At the r2SCAN+rVV10 level, a T-phase (P42/nmc) Hf$_{0.5}$Zr$_{0.5}$O$_{2}$ (100) film with 6 layers of metal ions and vacuum on both sides (clean slab, Hf and Zr on alternating planes, indexed to a 3.6 × 3.6 × 5.2 Å bulk cell) (remark: not checked against measurements; the film left that phase as it relaxed, and what it became depends on the search; the k-mesh can miss a band edge) shows an ionisation energy (mean of both faces) of 6.01 eV, an electron affinity (mean of both faces) of 1.97 eV and a theoretical band gap (counting any surface states) of 4.04 eV.
At the HSE06 on r2SCAN+rVV10 geometries level, a suspended 2-cation-layer-thick membrane cut parallel to the (110) plane of polar orthorhombic HfO$_{2}$ (Pmn2_1) (orientation given in the axes of a 3.4 × 5.1 × 3.8 Å cell, both faces clean) (remark: not checked against measurements; the k-mesh can miss a band edge) shows an ionisation energy (mean of both faces) of 7.43 eV, an electron affinity (mean of both faces) of 2.04 eV and a theoretical band gap (counting any surface states) of 5.40 eV.
According to one-shot HSE06 on r2SCAN+rVV10 orbitals and geometries, a free-standing (011) slab of nonpolar orthorhombic (Pbcn) ZrO$_{2}$ with 5 cation layers (orientation given in the axes of a 5.0 × 5.6 × 5.2 Å cell, both faces clean) (remark: not checked against measurements; the Pbcn crystal isn't quite a minimum; it may have no barrier to the lower form; only metastable; the k-mesh can miss a band edge) has an ionisation energy (mean of both faces) of 7.39 eV, an electron affinity (mean of both faces) of 1.66 eV and a theoretical band gap (counting any surface states) of 5.73 eV.